Computed values

Q: What does LAK give for Ga2TaNbN4 (P3m1) (P3m1-ordered, unlike-pair fraction 10%) (remark: doubtful: it includes the strain energy of another functional's geometry)?
A: The relative energy taking the P-6m2 atomic ordering with 40% unlike-species pairs as zero is 107.0 meV/atom.

Q: What does PBE+rVV10L give for HfTaNb2N4 (P3m1) (P3m1 order with 10% unlike pairs) (remark: doubtful: it includes the strain energy of another functional's geometry)?
A: The relative energy taking the P-6m2 atomic ordering with 40% unlike-species pairs as zero is 1.668 meV/atom.